Simulation summary

Calculations on Fe2BeSi (P4/nmm) with r2SCAN meta-GGA yield a bulk modulus of 183 GPa.

Calculations on FeTcCeB$_6$ (#44) with r2SCAN meta-GGA yield a bulk modulus of 254 GPa.

With DFT (PBE), we obtain for Na$_2$OHI (#12) a bulk modulus of 8 GPa.

Calculations on SnGaTi$_6$ (#187) with DFT (PBE) yield a bulk modulus of 117 GPa.

Calculations on NiZrHf (#132) with DFT (PBE) yield a bulk modulus of 125 GPa.

Calculations on TaLu$_3$N$_4$ (#221) with r2SCAN meta-GGA yield a bulk modulus of 225 GPa.

With r2SCAN meta-GGA, we obtain for AuY (#63) a bulk modulus of 90 GPa.

With r2SCAN+rVV10, we obtain for CdPbTeO$_6$ (#102) a bulk modulus of 145 GPa.

With DFT (PBE), we obtain for Fe$_4$PrB$_4$ (#86) a bulk modulus of 217 GPa.

With DFT (PBE), we obtain for Ni3Ru2Re2O12 (C2/m) a bulk modulus of 237 GPa.

With r2SCAN+rVV10, we obtain for Ba2Cu2ThSe5 (C2/m) a bulk modulus of 50 GPa.

Calculations on ZrAuCd (P-62m) with r2SCAN meta-GGA yield a bulk modulus of 123 GPa.

Calculations on Co$_4$Sc$_3$Si$_4$ (#71) (spin polarisation off) with r2SCAN meta-GGA yield a bulk modulus of 162 GPa.

With r2SCAN meta-GGA, we obtain for Lu$_4$As$_2$Te$_3$ (#71) a bulk modulus of 54 GPa.

Calculations on In2Po2Te (Cc) with r2SCAN+rVV10 yield a bulk modulus of 25 GPa.

Calculations on ReSi (#198) with DFT (PBE) yield a bulk modulus of 248 GPa.

Calculations on Heusler TiCo$_2$Ge with r2SCAN meta-GGA yield a bulk modulus of 199 GPa.

With r2SCAN meta-GGA, we obtain for VTi$_2$B$_6$ (#191) a bulk modulus of 272 GPa.

Calculations on BaMoO$_6$Se (#14) with r2SCAN+rVV10 yield a bulk modulus of 64 GPa.

With r2SCAN meta-GGA, we obtain for Ir$_3$OsNa$_2$B$_4$ (#5) (spin polarisation off) a bulk modulus of 168 GPa.

Calculations on NaNO$_3$ (#9) with r2SCAN meta-GGA yield a bulk modulus of 26 GPa. In experiments on NaNO3 (R-3c), the bulk modulus is 26.2 GPa.

Calculations on Ru$_2$La$_3$N$_6$ (#139) with r2SCAN meta-GGA yield a bulk modulus of 193 GPa.

Calculations on HgPdLa (#189) with r2SCAN meta-GGA yield a bulk modulus of 82 GPa.

With r2SCAN meta-GGA, we obtain for Cr2CoIr2B4 (Cmmm) a bulk modulus of 257 GPa.